Relaxed structures from a DFT study of B on C's site next to Cl on C's site in SiC (P63mc)

They can include metastable forms and reference structures, such as a clean host or a free molecule. Learned potentials proposed many of the starting structures, and made any amorphous part.

A periodic cell (BC198ClSi200, charge +2), relaxed in r2SCAN:
400
Lattice="15.3893 0 0 -7.6947 13.3275 0 0 0 20.1545" pbc="T T T"
Si 9.235 0.002 0.006
Si 12.31 0.011 0.007
Si 15.385 0 0.006
Si 1.502 2.618 0.01
Si 4.607 2.647 0.024
Si 7.728 2.623 0.012
Si 10.781 2.66 0.007
Si 13.841 2.661 0.007
Si -0.06 5.324 0.01
Si 9.289 5.321 0.011
Si 12.309 5.328 0.006
Si -4.611 8.001 0.005
Si -1.546 8 0.005
Si 1.517 7.999 0.024
Si 7.712 8.007 0.022
Si -6.15 10.666 0.005
Si -3.079 10.662 0.004
Si -0.009 10.665 0.006
Si 3.057 10.713 0.012
Si 6.174 10.717 0.011
Si -4.618 13.321 0.005
Si -1.542 13.32 0.006
Si 2.732 5.132 0.128
Si 6.474 5.148 0.143
Si 4.617 8.365 0.143
C 9.233 0 1.892
C 12.311 0.003 1.894
C 1.519 2.636 1.894
C 4.635 2.633 1.895
C 7.703 2.659 1.896
C 10.774 2.665 1.894
C 13.846 2.664 1.894
C -0.036 5.33 1.894
B 3.09 5.339 1.927
C 6.201 5.322 1.923
C 9.249 5.329 1.895
C 12.304 5.331 1.891
C -4.616 7.998 1.89
C -1.543 7.999 1.89
C 1.519 8.029 1.895
C 4.631 8.041 1.923
C 7.7 8.001 1.895
C -6.155 10.663 1.89
C -3.079 10.662 1.89
C -0.006 10.671 1.89
C 3.076 10.674 1.896
C 6.161 10.678 1.895
C -4.617 13.324 1.89
C -1.535 13.319 1.89
C 7.691 13.322 1.891
Si -0.01 1.764 2.53
Si 3.073 1.77 2.53
Si 6.163 1.756 2.531
Si 9.243 1.77 2.532
Si 12.312 1.778 2.529
Si -1.555 4.442 2.53
Si 4.64 4.399 2.548
Si 10.784 4.439 2.532
Si -3.078 7.108 2.526
Si -0.009 7.108 2.529
Si 6.175 7.12 2.541
Si 9.246 7.109 2.532
Si 3.052 7.151 2.548
Si -4.615 9.776 2.526
Si -1.542 9.776 2.526
Si 1.524 9.791 2.531
Si 7.701 9.785 2.532
Si -6.156 12.44 2.526
Si -3.078 12.436 2.526
Si -0.002 12.439 2.527
Si 3.076 12.452 2.532
Si 6.158 12.452 2.532
Si 1.494 4.417 2.552
Si 7.744 4.422 2.565
Si 4.623 9.827 2.565
C -0.003 1.774 4.421
C 3.078 1.779 4.421
C 6.16 1.773 4.421
C 9.236 1.776 4.422
C 12.311 1.777 4.42
C -1.543 4.442 4.421
C 1.523 4.434 4.445
C 4.637 4.432 4.44
C 7.705 4.44 4.436
C 10.775 4.442 4.422
C -3.078 7.108 4.418
C 0.001 7.108 4.421
C 3.078 7.132 4.44
C 6.154 7.108 4.42
C 9.234 7.108 4.42
C -4.617 9.774 4.417
C -1.539 9.774 4.418
C 1.537 9.78 4.421
C 4.619 9.785 4.436
C 7.694 9.775 4.42
C -6.156 12.44 4.418
C -3.078 12.439 4.418
C 0 12.44 4.419
C 3.078 12.443 4.422
C 6.156 12.442 4.422
Si 0.001 0.001 5.047
Si 3.078 0.001 5.044
Si 9.232 0 5.047
Si 12.312 0.003 5.048
Si -1.54 2.666 5.046
Si 10.775 2.665 5.048
Si -3.077 5.332 5.047
Si 3.079 5.332 5.031
Si -4.614 7.999 5.045
Si -1.539 7.998 5.044
Si 7.697 7.999 5.047
Si -6.153 10.665 5.045
Si -3.078 10.663 5.043
Si -0.003 10.665 5.046
Si -1.539 13.325 5.046
Si 1.535 2.662 5.052
Si 4.621 2.661 5.053
Si 7.697 2.657 5.052
Si -0.006 5.33 5.052
Si 6.159 5.327 5.056
Si 9.243 5.333 5.054
Si 1.536 8.004 5.053
Si 4.614 8.003 5.056
Si 3.071 10.669 5.052
Si 6.162 10.67 5.054
C 0 0 6.933
C 3.078 -0.001 6.931
C 6.155 -0.001 6.932
C 9.233 0.001 6.932
C 12.311 0.001 6.932
C -1.539 2.666 6.932
C 1.538 2.662 6.936
C 4.618 2.662 6.936
C 7.695 2.664 6.934
C 10.773 2.666 6.932
C -3.078 5.332 6.933
C -0.004 5.333 6.936
C 3.079 5.332 6.926
C 6.16 5.333 6.937
C 9.236 5.333 6.935
C -4.616 7.998 6.93
C -1.54 7.998 6.931
C 1.535 8 6.936
C 4.62 8 6.937
C 7.696 7.998 6.931
C -6.155 10.663 6.93
C -3.078 10.663 6.93
C -0.002 10.663 6.932
C 3.077 10.664 6.934
C 6.158 10.665 6.935
Si 1.54 0.887 7.563
Si 4.616 0.886 7.563
Si 7.694 0.887 7.563
Si 10.772 0.889 7.562
Si 13.851 0.89 7.562
Si -0.001 3.554 7.562
Si 3.077 3.555 7.558
Si 6.156 3.553 7.562
Si 9.235 3.554 7.563
Si 12.312 3.555 7.562
Si -1.54 6.222 7.563
Si 1.539 6.22 7.558
Si 4.616 6.22 7.559
Si 7.697 6.222 7.564
Si 10.775 6.222 7.563
Si -3.078 8.886 7.561
Si -0.003 8.887 7.563
Si 3.076 8.887 7.562
Si 6.158 8.887 7.564
Si 9.236 8.887 7.56
Si -4.616 11.551 7.561
Si -1.54 11.551 7.562
Si 1.536 11.552 7.563
Si 4.617 11.553 7.563
Si 7.697 11.553 7.563
C 1.539 0.887 9.457
C 4.616 0.886 9.457
C 7.694 0.887 9.456
C 10.772 0.889 9.456
C 13.85 0.889 9.456
C -0.001 3.554 9.456
C 3.077 3.554 9.453
C 6.156 3.554 9.455
C 9.234 3.555 9.456
C 12.311 3.555 9.456
C -1.541 6.222 9.457
C 1.538 6.22 9.453
C 4.617 6.22 9.454
C 7.696 6.221 9.456
C 10.773 6.221 9.456
C -3.079 8.886 9.456
C -0.003 8.887 9.457
C 3.077 8.887 9.455
C 6.157 8.887 9.456
C 9.234 8.886 9.455
C -4.617 11.55 9.456
C -1.54 11.551 9.456
C 1.537 11.551 9.456
C 4.617 11.551 9.456
C 7.696 11.551 9.456
Si 0 0 10.076
Si 3.077 -0.001 10.077
Si 6.155 -0.001 10.077
Si 9.233 0 10.077
Si 12.311 0.001 10.076
Si -1.54 2.666 10.075
Si 1.538 2.664 10.072
Si 4.616 2.663 10.071
Si 7.695 2.664 10.073
Si 10.773 2.666 10.076
Si -3.078 5.332 10.076
Si -0.002 5.332 10.072
Si 3.076 5.331 10.068
Si 6.157 5.331 10.069
Si 9.236 5.332 10.074
Si -4.616 7.998 10.076
Si -1.541 7.998 10.077
Si 1.536 7.998 10.071
Si 4.617 7.998 10.069
Si 7.697 7.999 10.073
Si -6.155 10.663 10.076
Si -3.079 10.662 10.077
Si -0.002 10.663 10.077
Si 3.076 10.664 10.073
Si 6.157 10.664 10.074
C -0.001 0 11.966
C 3.077 -0.001 11.967
C 6.155 -0.001 11.967
C 9.232 0 11.967
C 12.31 0.001 11.967
C 1.537 2.663 11.963
C 4.616 2.663 11.963
C 7.695 2.663 11.963
C 10.772 2.665 11.967
C 13.849 2.665 11.965
C -3.079 5.332 11.966
C -0.004 5.332 11.963
C 3.075 5.33 11.961
C 6.157 5.33 11.962
C 9.236 5.332 11.964
C -4.617 7.997 11.967
C -1.541 7.997 11.967
C 1.535 7.998 11.963
C 4.616 7.999 11.962
C 7.697 7.998 11.964
C -6.156 10.662 11.967
C -3.079 10.662 11.968
C -0.002 10.663 11.967
C 3.075 10.665 11.964
C 6.157 10.664 11.964
Si -0.003 1.776 12.59
Si 3.076 1.775 12.59
Si 6.156 1.775 12.59
Si 9.234 1.776 12.592
Si 12.31 1.777 12.593
Si -1.542 4.442 12.59
Si 1.531 4.439 12.577
Si 4.616 4.438 12.574
Si 7.701 4.438 12.578
Si 10.774 4.442 12.591
Si -3.079 7.108 12.594
Si -0.003 7.109 12.59
Si 3.073 7.11 12.574
Si 6.159 7.11 12.575
Si 9.235 7.109 12.591
Si -4.617 9.774 12.594
Si -1.541 9.774 12.594
Si 1.536 9.776 12.59
Si 4.616 9.782 12.578
Si 7.695 9.776 12.591
Si -6.157 12.439 12.594
Si -3.079 12.438 12.594
Si -0.001 12.439 12.594
Si 3.077 12.441 12.592
Si 6.155 12.442 12.591
C -0.005 1.775 14.488
C 3.076 1.777 14.49
C 6.156 1.776 14.49
C 9.234 1.776 14.491
C 12.31 1.777 14.491
C -1.544 4.441 14.488
C 1.525 4.435 14.476
C 4.616 4.439 14.477
C 7.707 4.435 14.477
C 10.773 4.441 14.49
C -3.079 7.108 14.492
C -0.002 7.108 14.49
C 3.074 7.11 14.477
C 6.157 7.11 14.478
C 9.233 7.108 14.492
C -4.618 9.774 14.493
C -1.54 9.774 14.492
C 1.538 9.775 14.49
C 4.615 9.789 14.477
C 7.693 9.774 14.492
C -6.157 12.439 14.492
C -3.079 12.439 14.492
C -0.001 12.439 14.492
C 3.076 12.441 14.491
C 6.154 12.441 14.49
Si 3.056 5.319 15.048
Si 6.176 5.318 15.046
Si 4.615 8.021 15.046
Si 9.232 0 15.11
Si 12.31 0.002 15.111
Si 15.388 0 15.109
Si 1.531 2.657 15.101
Si 4.617 2.658 15.101
Si 7.698 2.658 15.105
Si 10.773 2.664 15.111
Si 13.847 2.664 15.109
Si -0.012 5.329 15.101
Si 9.241 5.33 15.104
Si 12.31 5.331 15.109
Si -4.615 7.998 15.111
Si -1.542 7.998 15.11
Si 1.532 8.001 15.101
Si 7.699 8 15.104
Si -6.154 10.663 15.111
Si -3.079 10.662 15.112
Si -0.004 10.663 15.111
Si 3.072 10.67 15.105
Si 6.158 10.67 15.104
Si -4.618 13.325 15.11
Si -1.54 13.325 15.111
C 3.076 0 17.003
C 6.155 0 17.004
C 9.233 0.001 17.003
C 12.31 0.001 17.004
C 15.385 0 17.001
C 1.53 2.662 16.993
C 4.617 2.664 17.003
C 7.696 2.665 17.002
C 10.772 2.664 17.004
C 13.847 2.664 17.002
C -0.008 5.326 16.993
C 3.059 5.321 16.969
C 6.173 5.32 16.967
C 9.234 5.328 17.001
C 12.309 5.329 17.001
C -1.541 7.997 17.003
C 1.537 7.999 17.003
C 4.615 8.018 16.967
C 7.692 7.996 17.01
C 10.771 7.997 17.004
C -3.079 10.662 17.004
C -0.002 10.662 17.004
C 3.078 10.664 17.002
C 6.153 10.665 17.001
C 9.232 10.662 17.004
Si 4.617 6.22 17.232
Si 1.535 0.882 17.628
Si 4.615 0.879 17.634
Si 7.694 0.882 17.63
Si 10.772 0.889 17.634
Si 13.848 0.889 17.634
Si -0.008 3.55 17.629
Si 3.067 3.529 17.61
Si 6.159 3.537 17.616
Si 9.239 3.55 17.631
Si 12.31 3.553 17.634
Si -1.547 6.221 17.628
Si 1.511 6.224 17.61
Si 7.711 6.221 17.616
Si 10.777 6.221 17.629
Si -3.079 8.887 17.634
Si -0.009 8.889 17.634
Si 3.064 8.898 17.616
Si 6.165 8.9 17.616
Si 9.24 8.89 17.634
Si -4.616 11.55 17.634
Si -1.542 11.549 17.634
Si 1.532 11.554 17.63
Si 4.615 11.558 17.631
Si 7.698 11.555 17.629
C 1.533 0.87 19.524
C 4.616 0.888 19.53
C 7.695 0.876 19.528
C 10.771 0.888 19.532
C 13.849 0.888 19.531
C -0.009 3.55 19.53
C 3.057 3.513 19.5
C 6.166 3.532 19.529
C 9.238 3.55 19.532
C 12.309 3.554 19.531
C -1.558 6.225 19.524
C 1.493 6.223 19.5
Cl 4.635 6.231 19.486
C 7.722 6.22 19.528
C 10.782 6.225 19.526
C -3.08 8.888 19.53
C -0.001 8.886 19.53
C 3.063 8.905 19.528
C 6.169 8.91 19.528
C 9.232 8.885 19.531
C -4.616 11.549 19.53
C -1.542 11.549 19.529
C 1.528 11.558 19.528
C 4.615 11.557 19.532
C 7.703 11.557 19.526

A periodic cell (BC198ClSi200, charge +1, net moment 1 μB), relaxed in r2SCAN:
400
Lattice="15.3893 0 0 -7.6947 13.3275 0 0 0 20.1545" pbc="T T T"
C -0.004 0.005 1.887
C 3.076 -0.001 1.889
C 6.165 0.009 1.878
C 9.236 0.002 1.887
C 12.311 0.002 1.888
C -1.539 2.666 1.888
C 1.539 2.667 1.889
C 4.616 2.667 1.888
C 7.697 2.667 1.885
C 10.773 2.665 1.888
C -3.076 5.326 1.887
C 0.001 5.332 1.889
C 3.078 5.332 1.888
C 6.156 5.333 1.889
C 9.233 5.326 1.887
C 10.773 7.942 1.861
C -1.541 7.997 1.889
C 1.539 7.997 1.888
C 4.617 7.997 1.889
C 7.698 7.999 1.896
Si -4.615 9.775 1.869
C -3.027 10.692 1.86
C 0.011 10.667 1.878
C 3.08 10.665 1.885
C 6.15 10.665 1.887
C 9.186 10.691 1.861
Si -0.001 1.783 2.512
Si 3.078 1.781 2.517
Si 6.159 1.783 2.51
Si 9.235 1.778 2.516
Si 12.311 1.778 2.517
Si -1.535 4.44 2.512
Si 1.54 4.444 2.517
Si 4.615 4.444 2.517
Si 7.692 4.439 2.511
Si 10.773 4.439 2.514
Si -3.075 7.097 2.503
Si 0.003 7.107 2.517
Si 3.077 7.107 2.517
Si 6.153 7.107 2.518
Si 9.233 7.095 2.503
Si -1.517 9.778 2.495
Si 1.545 9.774 2.51
Si 4.612 9.774 2.511
Si 7.682 9.78 2.503
Si -6.165 12.448 2.503
Si 0.004 12.442 2.511
Si 3.078 12.441 2.516
Si 6.152 12.442 2.514
Si -3.064 12.457 2.495
C -0.002 1.789 4.413
C 3.077 1.778 4.415
C 6.16 1.794 4.409
C 9.234 1.778 4.415
C 12.312 1.778 4.416
C -1.53 4.437 4.413
C 1.54 4.444 4.414
C 4.615 4.445 4.414
C 7.685 4.437 4.411
C 10.772 4.438 4.417
C -3.065 7.09 4.419
C 0 7.108 4.415
C 3.078 7.106 4.414
C 6.155 7.108 4.417
C 9.216 7.084 4.418
Cl -4.648 9.757 4.358
C -1.497 9.769 4.389
C 1.555 9.77 4.409
C 4.606 9.769 4.411
C 7.665 9.772 4.418
C 0.006 12.443 4.414
C 3.078 12.44 4.415
C 6.151 12.443 4.417
C -6.165 12.46 4.419
C -3.062 12.479 4.389
Si 6.186 0.042 5.048
Si 9.24 0.004 5.044
Si 12.303 0.005 5.043
Si 15.359 0.037 5.049
Si 1.54 2.673 5.043
Si 4.616 2.671 5.042
Si 7.697 2.666 5.042
Si 10.772 2.657 5.043
Si 13.848 2.665 5.043
Si 0.006 5.33 5.043
Si 3.077 5.332 5.041
Si 6.149 5.328 5.042
Si 9.215 5.284 5.048
Si 12.328 5.287 5.049
Si 1.543 7.994 5.042
Si 4.61 7.993 5.042
Si 0.051 10.668 5.048
Si 3.078 10.665 5.042
Si 6.105 10.671 5.048
Si 3.085 0.017 5.062
Si -1.521 7.995 5.062
Si 7.676 7.987 5.061
Si 10.769 7.666 5.171
Si -2.766 10.843 5.154
Si 8.945 10.826 5.171
C 3.059 0.033 6.936
C 6.174 0.03 6.933
C 9.237 0.003 6.932
C 12.309 0.002 6.932
C 15.379 0.007 6.936
C -1.54 2.666 6.93
C 1.533 2.675 6.929
C 4.616 2.67 6.929
C 7.698 2.672 6.929
C 10.772 2.664 6.932
C 0.004 5.323 6.929
C 3.078 5.332 6.928
C 6.153 5.331 6.929
C 9.227 5.316 6.935
C 12.312 5.32 6.936
C -1.52 7.964 6.936
C 1.541 7.995 6.929
C 4.615 7.996 6.929
C 7.687 7.993 6.937
C 0.035 10.664 6.933
C 3.084 10.663 6.929
C 6.138 10.665 6.935
C 10.757 7.951 6.965
B -3.088 10.657 6.968
C 9.186 10.672 6.965
Si 1.531 0.909 7.569
Si 4.62 0.894 7.567
Si 7.702 0.901 7.567
Si 10.771 0.888 7.566
Si 13.84 0.895 7.569
Si 9.23 3.543 7.569
Si 12.311 3.543 7.569
Si 0 3.555 7.564
Si 3.077 3.557 7.563
Si 6.155 3.554 7.563
Si -1.526 6.204 7.569
Si 1.54 6.218 7.563
Si 4.614 6.218 7.563
Si 7.687 6.21 7.57
Si 10.765 6.17 7.601
Si -3.056 8.845 7.586
Si 0.006 8.886 7.567
Si 3.076 8.886 7.563
Si 6.143 8.885 7.57
Si 9.215 8.875 7.579
Si -4.641 11.591 7.586
Si -1.498 11.575 7.59
Si 1.553 11.552 7.567
Si 4.605 11.554 7.569
Si 7.648 11.57 7.601
C 1.533 0.893 9.46
C 4.616 0.887 9.46
C 7.697 0.892 9.46
C 10.772 0.889 9.459
C 13.846 0.89 9.46
C -0.002 3.554 9.457
C 3.077 3.554 9.456
C 6.155 3.554 9.456
C 9.232 3.551 9.461
C 12.31 3.551 9.46
C -1.538 6.214 9.46
C 1.538 6.219 9.456
C 4.616 6.22 9.456
C 7.694 6.218 9.459
C 10.769 6.208 9.475
C -3.08 8.862 9.48
C -0.002 8.886 9.46
C 3.077 8.886 9.456
C 6.153 8.886 9.459
C 9.234 8.886 9.461
C -4.638 11.562 9.48
C -1.523 11.561 9.485
C 1.543 11.552 9.46
C 4.613 11.552 9.461
C 7.683 11.554 9.475
Si -0.004 0.008 10.09
Si 3.072 0.005 10.09
Si 6.159 0.004 10.091
Si 9.233 0 10.084
Si 12.308 0.001 10.086
Si -1.539 2.666 10.085
Si 1.537 2.669 10.083
Si 4.615 2.665 10.081
Si 7.693 2.665 10.085
Si 10.771 2.663 10.086
Si -3.073 5.325 10.09
Si 0.001 5.329 10.083
Si 3.076 5.331 10.081
Si 6.152 5.329 10.082
Si 9.227 5.324 10.092
Si -1.538 7.99 10.09
Si 1.537 7.997 10.081
Si 4.613 7.995 10.082
Si 7.691 7.995 10.085
Si 10.774 7.991 10.094
Si -3.079 10.662 10.069
Si 0.005 10.664 10.091
Si 3.075 10.662 10.085
Si 6.145 10.661 10.092
Si 9.229 10.667 10.094
C -0.002 0.002 11.973
C 3.076 0.005 11.974
C 6.155 0.005 11.975
C 9.233 0 11.97
C 12.31 0 11.971
C -1.54 2.666 11.97
C 1.538 2.667 11.969
C 4.616 2.667 11.968
C 7.693 2.666 11.971
C 10.771 2.665 11.971
C -3.078 5.329 11.973
C 0 5.33 11.969
C 3.077 5.331 11.968
C 6.154 5.331 11.968
C 9.23 5.329 11.974
C -1.536 7.994 11.974
C 1.539 7.996 11.968
C 4.615 7.996 11.968
C 7.692 7.996 11.969
C 10.768 7.994 11.975
C -3.08 10.662 11.964
C 0.003 10.661 11.975
C 3.077 10.661 11.971
C 6.152 10.661 11.974
C 9.228 10.661 11.975
Si 0 1.78 12.602
Si 3.077 1.781 12.601
Si 6.154 1.779 12.602
Si 9.232 1.777 12.601
Si 12.311 1.777 12.601
Si -1.537 4.442 12.602
Si 1.539 4.443 12.6
Si 4.615 4.443 12.599
Si 7.691 4.441 12.602
Si 10.771 4.441 12.602
Si -3.078 7.107 12.601
Si 0.002 7.107 12.601
Si 3.077 7.107 12.599
Si 6.152 7.107 12.598
Si 9.23 7.107 12.603
Si -4.617 9.774 12.598
Si -1.54 9.774 12.597
Si 1.539 9.772 12.602
Si 4.613 9.772 12.602
Si 7.691 9.773 12.603
Si -6.157 12.441 12.601
Si -3.079 12.439 12.597
Si -0.001 12.439 12.601
Si 3.076 12.439 12.601
Si 6.153 12.44 12.602
C 0 1.779 14.494
C 3.077 1.781 14.493
C 6.155 1.78 14.495
C 9.233 1.778 14.495
C 12.311 1.778 14.495
C -1.538 4.443 14.494
C 1.539 4.443 14.494
C 4.616 4.444 14.494
C 7.692 4.443 14.494
C 10.772 4.443 14.495
C -3.078 7.107 14.493
C 0.003 7.107 14.493
C 3.078 7.108 14.494
C 6.153 7.107 14.491
C 9.231 7.107 14.494
C -4.618 9.774 14.491
C -1.539 9.774 14.491
C 1.54 9.772 14.495
C 4.615 9.772 14.494
C 7.692 9.773 14.494
C -6.157 12.441 14.493
C -3.078 12.44 14.491
C 0 12.44 14.494
C 3.077 12.439 14.495
C 6.155 12.439 14.495
Si -0.001 0.002 15.114
Si 3.078 0.004 15.109
Si 6.155 0.002 15.112
Si 9.233 0.001 15.116
Si 12.311 0 15.116
Si -1.539 2.666 15.117
Si 1.539 2.668 15.116
Si 4.616 2.668 15.116
Si 7.693 2.666 15.116
Si 10.772 2.666 15.116
Si -3.077 5.33 15.114
Si 0.001 5.331 15.116
Si 3.078 5.332 15.116
Si 6.154 5.331 15.116
Si 9.231 5.33 15.114
Si -4.618 7.996 15.111
Si -1.536 7.996 15.109
Si 1.54 7.996 15.116
Si 4.615 7.996 15.116
Si 7.69 7.995 15.111
Si -6.157 10.663 15.111
Si -3.077 10.663 15.11
Si 0.001 10.661 15.112
Si 3.077 10.662 15.116
Si 6.153 10.661 15.114
C -0.001 0.004 17.001
C 3.078 0.007 16.995
C 6.156 0.004 17
C 9.234 0.001 17.004
C 12.311 0.001 17.005
C -1.539 2.666 17.006
C 1.539 2.668 17.005
C 4.616 2.668 17.005
C 7.694 2.667 17.005
C 10.772 2.666 17.005
C -3.076 5.33 17.001
C 0.001 5.331 17.005
C 3.078 5.332 17.006
C 6.155 5.331 17.006
C 9.231 5.33 17.002
C -4.617 7.995 16.998
C -1.534 7.994 16.995
C 1.54 7.996 17.005
C 4.616 7.996 17.006
C 7.689 7.994 16.997
C -6.158 10.664 16.998
C -3.076 10.664 16.997
C 0.003 10.662 17
C 3.078 10.662 17.005
C 6.153 10.662 17.002
Si 1.539 0.891 17.63
Si 4.617 0.891 17.629
Si 7.696 0.89 17.63
Si 10.773 0.889 17.633
Si 13.85 0.89 17.632
Si 0 3.555 17.634
Si 3.078 3.555 17.634
Si 6.155 3.555 17.634
Si 9.233 3.554 17.632
Si 12.312 3.554 17.632
Si -1.538 6.219 17.63
Si 1.539 6.22 17.634
Si 4.616 6.22 17.634
Si 7.693 6.22 17.631
Si 10.773 6.214 17.623
Si -3.071 8.882 17.615
Si 0.001 8.885 17.629
Si 3.078 8.886 17.634
Si 6.154 8.885 17.631
Si 9.227 8.882 17.616
Si -4.617 11.559 17.615
Si -1.533 11.555 17.621
Si 1.54 11.552 17.63
Si 4.616 11.552 17.632
Si 7.689 11.555 17.623
C 1.537 0.892 19.528
C 4.618 0.892 19.528
C 7.698 0.892 19.526
C 10.774 0.89 19.53
C 13.849 0.891 19.53
C 0 3.555 19.531
C 3.078 3.555 19.531
C 6.156 3.555 19.531
C 9.234 3.554 19.529
C 12.312 3.553 19.53
C -1.538 6.218 19.528
C 1.539 6.22 19.531
C 4.617 6.22 19.532
C 7.694 6.219 19.531
C 10.773 6.21 19.513
C -3.061 8.876 19.504
C 0.003 8.886 19.528
C 3.078 8.886 19.531
C 6.154 8.886 19.531
C 9.217 8.876 19.505
C -4.616 11.571 19.504
C -1.529 11.557 19.51
C 1.543 11.553 19.526
C 4.616 11.552 19.529
C 7.686 11.557 19.513
Si -0.002 0.002 20.144
Si 3.077 0.007 20.14
Si 6.161 0.003 20.14
Si 9.235 0.002 20.148
Si 12.311 0.001 20.149
Si -1.539 2.666 20.15
Si 7.696 2.666 20.148
Si 10.773 2.666 20.149
Si -3.078 5.33 20.144
Si 9.235 5.33 20.144
Si -4.616 7.998 20.104
Si -1.534 7.994 20.14
Si 7.691 7.995 20.143
Si -6.154 10.663 20.104
Si -3.077 10.663 20.104
Si 0.004 10.666 20.14
Si 3.079 10.664 20.148
Si 6.155 10.665 20.144
Si 1.539 2.668 20.15
Si 4.617 2.667 20.15
Si 0.001 5.331 20.15
Si 3.078 5.332 20.151
Si 6.155 5.331 20.151
Si 1.54 7.997 20.15
Si 4.615 7.997 20.151
